Calculated properties

Task: estimate the ωB97X-D3(BJ) result for the pre-reactive complex for gas-phase ligand exchange between NbH2Cl3 and AlH3 to form NbH3Cl2 and AlH2Cl (in the singlet electronic state).
Answer: niobium–chlorine distance for the bond that the reaction cleaves 2.29 Å, Nb-Cl Mayer bond order (bond broken by the reaction) 1.15, aluminum–hydrogen distance for the bond that the reaction cleaves 1.72 Å, Al-H Mayer bond order (bond broken by the reaction) 0.41, Nb-H bond distance (bond that forms during the reaction) 1.85 Å and Mayer bond order of the Nb–H bond formed in the reaction 0.53

Q: What does r²SCAN+rVV10//rev-vdW-DF2 give for the reaction Ru(EtCp)2* → Ru(EtCp)* + (EtCp)* on Al-terminated RuAl(100) precovered with 13.6 H per nm² (simulation cell of 1.61 nm² in the surface plane) (remark: the same calculation in rev-vdW-DF2 missed its lab check on clean surfaces' barriers; DFT didn't follow the whole path)?
A: The forward activation barrier from the adsorbed reactant is 1.54 eV.

Q: What does r2SCAN give for an unsupported (0001) film with a thickness of 1.08 nm, made of hexagonal Os (No. 194) (thickness: 5 atomic layers, top-side adsorbate: ordered Cl at 7.7 atoms/nm², temperature: 300 K, transport direction: [1-100]) (remark: not checked against measurements; the adsorbed atoms are so close that they probably repel and overlap)?
A: The ballistic-limit G/W is 16.9 G₀/nm, the G_ballistic/A is 1.21 ×10¹⁵ S/m², the ratio of ballistic conductance per cross-sectional area to that of the bulk is 1.08, the electrical conductivity normalized to the bulk value for the same constant relaxation time is 0.763 and the ballistic conductance normalized to the clean-film value in the same crystallographic direction is 0.780.

Task: estimate the harmonic transition-state theory on optB88-vdW//rev-vdW-DF2 result for the reaction Ti(CH3)2Cp2* + H* → Ti(CH3)Cp2* + CH4* on Si-terminated C49-TiSi2(021) (axes a < c < b) (remark: the same calculation in rev-vdW-DF2 missed its lab check on barriers; the saddle is only one stage's, and another may be higher; the barrier may be far too high, as the path may not begin at the reactant's lowest pose; DFT didn't follow the whole path).
Answer: log10 of the forward reaction rate per site in s⁻¹ at unit coverages and 200 °C -0.3, log10 of the forward reaction rate per site in s⁻¹ at unit coverages and 300 °C 2.2, log10 of the forward reaction rate per site in s⁻¹ at unit coverages and 400 °C 4.0 and log10 of the reverse rate coefficient in s⁻¹ per surface site at 300 °C, for unit coverages of the reacting species -1.2

Q: What does PBEsol ΔSCF on r²SCAN+rVV10 geometries give for an O atom (in a molecule with no bond to the surface; bonded to C and Si) of intact adsorbed SiMe3(OMe) on Ru(0001)-p(2×2)-O (θ = 1/4, hcp sites) (θ = 0.99 nm⁻²) (remark: not checked against measurements)?
A: The core-level O 1s binding-energy shift (relative to O bonded to C and Si in gaseous SiMe3(OMe), after adding the adsorbate-free surface's work function) is -0.40 eV.

Q: What does r²SCAN+rVV10 give for GeO2(110) (rutile, fluorinated, initial terminal F: 5.6 nm⁻², initial bridging F: 5.6 nm⁻², HF adsorbed: 7.5 nm⁻²) (lateral cell area of 1.07 nm²) (remark: a rebuilt layer, which a real surface needn't reach; from a provisional projection; sensitive to the slab's thickness)?
A: The pre-modification mean ICOHP of the back bonds to Ge that survive, at surface O that becomes bonded to 1 added H is -5.60 eV and the final-state average ICOHP of the unbroken back bonds to Ge of surface O atoms having 1 added H neighbors is -5.52 eV.

Q: What does harmonic transition-state theory on optB88-vdW//rev-vdW-DF2 give for the reaction AlCpCl2* → AlCpCl* + Cl* on Al-terminated NiAl(100) (remark: the same calculation in rev-vdW-DF2 missed its lab check on barriers)?
A: The reactive sticking coefficient at 300 °C (log10) is 0.0.

Task: estimate the HSE06//r²SCAN+rVV10 result for the reaction H(surface) + HBr(g) → Br(surface) + H2(g) on 4H-SiC(0001), with one H on each top Si atom, after replacing 1.0 H per nm² by Br (0.98 nm² cell) (remark: r2SCAN+rVV10 missed its lab check on metals; on the hexagonally stacked one of this polytype's two terraces).
Answer: mean differential reaction energy over the range from zero to this coverage -0.69 eV

Q: What does HSE06 on r²SCAN geometries give for an O atom (bonded to 4 In; 3.55 Å from the defect) at interstitial H (charge +1; as a hydroxyl; nearest metals Ga at 2.3 Å, Zn at 2.3 Å, Zn at 2.7 Å, Ga at 2.8 Å and In at 3.0 Å) in InGaZnO4 in a low-density amorphous state at 5.53 g/cm³ (remark: such values missed their lab check; a learned potential made the glass; the sign means little, as η is near 1)?
A: The ¹⁷O C_Q is -2.07 MHz.

Task: estimate the HSE06 + transition-state theory with a kT/h prefactor result for a Si dangling bond (backed by three Si) near the interface of Al2O3 on Si(001) (0.5 Å into the Si from interface 2, the lower (001) face of Si against Al2O3, total charge 0, reaction: Si-H → H in one of that atom's back bonds) (remark: one path at one site in one model; this method missed its lab check).
Answer: decadic logarithm of the forward rate constant in 1/s, corrected for zero-point energy, at 125 °C -7.9, decadic logarithm of the forward rate constant in 1/s, corrected for zero-point energy, at 400 °C 0.8, common logarithm of the zero-point-corrected back-reaction rate in s⁻¹ at 125 °C 9.7 and common logarithm of the zero-point-corrected back-reaction rate in s⁻¹ at 400 °C 11.2

Task: estimate the r²SCAN+rVV10 result for one Ar atom in non-crystalline Y2Si2O7 (site of lowest insertion energy in one supercell, nearest atom of the unperturbed glass 2.46 Å from its center, tightest contact Ar–O 2.72 Å, thermal motion neglected) (remark: a learned potential made the glass; bonds of the glass change).
Answer: Bader effective charge of argon -0.03 e, maximum displacement magnitude among the glass matrix atoms 2.14 Å, strain energy E_strain of the host glass 0.27 eV and locked-in strain energy following removal of the guest species 0.03 eV

Task: estimate the HSE06 on r²SCAN geometries result for an O atom (bonded to 1 In and 2 Ga; 2.63 Å from the defect) at interstitial H (charge -1; as H on metal; nearest metals Ga at 1.7 Å, Zn at 1.8 Å, Ga at 2.8 Å, Ga at 3.0 Å and Ga at 3.1 Å) in amorphous oxide with a metal composition of In:Ga:Zn = 1:4:1 (remark: such values missed their lab check; a learned potential made the glass; usually not the lowest form at this charge).
Answer: ¹⁷O C_Q 6.27 MHz

Task: estimate the r²SCAN ΔSCF on r²SCAN+rVV10 geometries result for an N atom (in C8H24N4Ta; bonded to 2 C and Ta; one of 3 alike) of the adsorbed product of the step O-H* + Ta(NMe2)5 → O-Ta(NMe2)4* + HNMe2 on hydroxylated monoclinic HfO2(-111), with 2.3 terminal OH, 2.3 bridging OH and 2.3 H2O per nm² (coverage 0.76 per nm²) (remark: not checked against measurements; the product may have lower forms).
Answer: nitrogen 1s core-level binding-energy shift relative to N bonded to 2 C and Ta in gaseous Ta[N(CH3)2]5, mean of 5 atoms of this kind -0.25 eV, initial-state contribution to the N 1s core-level binding-energy shift relative to N bonded to 2 C and Ta in gaseous Ta(NMe2)5, averaged over 5 such atoms 0.76 eV and ΔBE_FS(N 1s) vs. N bonded to 2 C and Ta in gas-phase Ta(N(CH3)2)5, averaged over 5 such atoms -1.01 eV

Q: What does r2SCAN give for a Zn atom (bonded to 5 O; 4.00 Å from the defect) at interstitial H (charge -1; as H on metal; nearest metals Zn at 1.6 Å, Zn at 1.7 Å, Ga at 2.5 Å, Zn at 2.9 Å and Zn at 2.9 Å) in amorphous Ga-Zn oxide (Ga:Zn = 1:2) (remark: not checked against measurements; a learned potential made the glass; usually not the lowest form at this charge; includes a lasting rearrangement of the glass; without the cell's charged background, about 0.2 eV higher per unit of positive charge; with the core hole its sign may differ)?
A: The Zn 1s binding energy shift without final-state effects, relative to the Zn average in the defect-free film is 0.04 eV and the initial-state contribution to the Zn 1s binding energy shift, referenced to the same atom with no defect present is 0.00 eV.

Task: estimate the HISS result for interstitial H in amorphous In-Zn oxide (In:Zn = 1:1) (162-atom sample no. 7, Fermi level at the conduction band minimum, against ½H2) (remark: a learned potential made the glass; the activation energy is too high, to judge by measurements).
Answer: ΔE_f(min) + ΔE_m(long-range) for charge state +1 0.07 eV

Q: What does transition-state theory on r²SCAN+rVV10 give for a single Bi adatom at a close-packed step of Ir(100) (remark: this method missed its lab check on barriers)?
A: The jump rate per path over the step edge to the lower terrace at 25 °C is 3.8e-10 s⁻¹, the jump rate per path over the step edge to the lower terrace at 100 °C is 8.7e-06 s⁻¹, the jump rate per path over the step edge to the lower terrace at 250 °C is 0.80 s⁻¹ and the jump rate per path over the step edge to the lower terrace at 400 °C is 450 s⁻¹.